DFT results

According to r²SCAN, Hf$_2$IrPdSnAs (space group R3m) has a volume of 20.0 Å³/atom.
According to r²SCAN, TiRe$_2$ (space group I4/mmm) has a volume of 14.9 Å³/atom.
According to HSEsol, ordered Hf$_{0.5}$Ti$_{0.5}$O$_2$ (space group P2/c) has a volume of 10.2 Å³/atom.
At the r²SCAN level, Sc$_{11}$Ge$_{10}$ (space group I4/mmm) shows a volume of 19.2 Å³/atom.
At the r²SCAN level, TaWMnSi$_6$ (space group I4mm) shows a volume of 13.2 Å³/atom.
At the r2SCAN+rVV10 level, Cu$_4$BC$_3$N$_2$ (space group P3m1) shows a volume of 8.7 Å³/atom.
At the r2SCANh level, TlCuMg$_{23}$Cd$_7$S$_{32}$ (space group Cm) shows a volume of 23.1 Å³/atom.
At the r²SCAN level, KNaLa$_2$V$_2$O$_8$ (space group P4/nmm) shows a volume of 13.3 Å³/atom.
According to r2SCAN+rVV10, Mg$_2$CdTe$_3$ (space group P4$_2$/mnm) has a volume of 35.3 Å³/atom.
According to revTPSS, NaSrPd$_4$Si$_4$ (space group P4/mmm) has a volume of 17.4 Å³/atom.
According to r²SCAN, CoNi (space group P$\bar{6}$m2) has a volume of 10.6 Å³/atom.
At the GGA-PBEsol level, Hf$_3$Pb$_2$B$_4$ (space group P$\bar{6}$m2) shows a volume of 14.9 Å³/atom.